Within r²SCAN, orthorhombic LaAu3In (space group #63) is found to have a resistivity–mean free path product along the worst axis of 17.6 ×10⁻¹⁶ Ω m².

orthorhombic MoNiP (space group #62) was studied in r²SCAN, where its resistivity–mean free path product along the worst axis equals 14.5 ×10⁻¹⁶ Ω m².

Within r²SCAN, tetragonal BaMgIr (space group #129) is found to have a resistivity–mean free path product along the worst axis of 26.0 ×10⁻¹⁶ Ω m².

Within r²SCAN, Pd2AuBi2 (space group C2/m) is found to have a resistivity–mean free path product along the worst axis of 16.8 ×10⁻¹⁶ Ω m².

Within r²SCAN, tetragonal Y2Pt4AlSn3 (space group #115) is found to have a resistivity–mean free path product along the worst axis of 22.0 ×10⁻¹⁶ Ω m².

LaIr3P (space group I4mm) was studied in r²SCAN, where its resistivity–mean free path product along the worst axis equals 37.0 ×10⁻¹⁶ Ω m².

Within r²SCAN, tetragonal In12GaBi3 (space group #123) is found to have a resistivity–mean free path product along the worst axis of 12.5 ×10⁻¹⁶ Ω m².

Within r²SCAN, tetragonal Pd5AuSi (space group #123) is found to have a resistivity–mean free path product along the worst axis of 17.0 ×10⁻¹⁶ Ω m².

Within r²SCAN, orthorhombic CaCo2GeC (space group #63) is found to have a resistivity–mean free path product along the worst axis of 18.1 ×10⁻¹⁶ Ω m².

tetragonal Nb14AlSn (space group #123) was studied in r²SCAN, where its resistivity–mean free path product along the worst axis equals 10.2 ×10⁻¹⁶ Ω m².

Sc8Fe2Ga (space group C2/m) was studied in r²SCAN, where its resistivity–mean free path product along the worst axis equals 56.0 ×10⁻¹⁶ Ω m².

CaYMn2O6 (space group Pmn21) was studied in r2SCAN+U, where its resistivity–mean free path product along the worst axis equals 49.1 ×10⁻¹⁶ Ω m² and its transport spin polarization P_t equals 100 %.

Within r²SCAN, monoclinic SrMgZn (space group #14) is found to have a resistivity–mean free path product along the worst axis of 30.1 ×10⁻¹⁶ Ω m².

Within r²SCAN, Zr6InBi (space group Amm2) is found to have a resistivity–mean free path product along the worst axis of 29.9 ×10⁻¹⁶ Ω m².

orthorhombic Rb3ZnSn4 (space group #59) was studied in r²SCAN, where its resistivity–mean free path product along the worst axis equals 397 ×10⁻¹⁶ Ω m².

tetragonal ZrCuGa2 (space group #123) was studied in r²SCAN, where its resistivity–mean free path product along the worst axis equals 17.0 ×10⁻¹⁶ Ω m².

tetragonal Ta4NiSi (space group #97) was studied in r²SCAN, where its resistivity–mean free path product along the worst axis equals 39.5 ×10⁻¹⁶ Ω m².

Within r²SCAN, rhombohedral Sr7YbIr2O12 (space group #155) is found to have a resistivity–mean free path product along the worst axis of 97.2 ×10⁻¹⁶ Ω m² and a transport spin polarization P_t of -100 %.

YScAl3Si2 (space group Cm) was studied in r²SCAN, where its resistivity–mean free path product along the worst axis equals 21.2 ×10⁻¹⁶ Ω m².

Within r²SCAN, orthorhombic Mn6Co5Ni (space group #71) is found to have a resistivity–mean free path product along the worst axis of 12.9 ×10⁻¹⁶ Ω m² and a transport spin polarization P_t of 72 %.

Within r²SCAN, tetragonal CrFe2Ni9 (space group #123) is found to have a resistivity–mean free path product along the worst axis of 12.7 ×10⁻¹⁶ Ω m² and a transport spin polarization P_t of 30 %.

trigonal SrScPt2Zn2 (space group #164) was studied in r²SCAN, where its resistivity–mean free path product along the worst axis equals 25.9 ×10⁻¹⁶ Ω m².

Within r²SCAN, tetragonal PrRuGe (space group #129) is found to have a resistivity–mean free path product along the worst axis of 17.7 ×10⁻¹⁶ Ω m².

orthorhombic Sr2MnRh2 (space group #71) was studied in r²SCAN, where its resistivity–mean free path product along the worst axis equals 34.7 ×10⁻¹⁶ Ω m².

rhombohedral VBSe3 (space group #148) was studied in r2SCAN+rVV10, where its resistivity–mean free path product along the worst axis equals 43.7 ×10⁻¹⁶ Ω m² and its transport spin polarization P_t equals 47 %.

Within r²SCAN, monoclinic Ta3Mo5 (space group #10) is found to have a resistivity–mean free path product along the worst axis of 11.4 ×10⁻¹⁶ Ω m².

Within r²SCAN, orthorhombic Zr3Cu4Ga4 (space group #71) is found to have a resistivity–mean free path product along the worst axis of 25.3 ×10⁻¹⁶ Ω m².

orthorhombic Ba2CaCu4O8 (space group #65) was studied in r²SCAN, where its resistivity–mean free path product along the worst axis equals 344 ×10⁻¹⁶ Ω m².

Within r²SCAN, hexagonal Rh2ZrSb (space group #194) is found to have a resistivity–mean free path product along the worst axis of 37.8 ×10⁻¹⁶ Ω m².

orthorhombic Sc6PtAl5 (space group #65) was studied in r²SCAN, where its resistivity–mean free path product along the worst axis equals 34.1 ×10⁻¹⁶ Ω m².

Within r²SCAN, tetragonal La2Pt4InAl3 (space group #115) is found to have a resistivity–mean free path product along the worst axis of 38.9 ×10⁻¹⁶ Ω m².

tetragonal Sr5Mg4Al (space group #123) was studied in r²SCAN, where its resistivity–mean free path product along the worst axis equals 22.4 ×10⁻¹⁶ Ω m².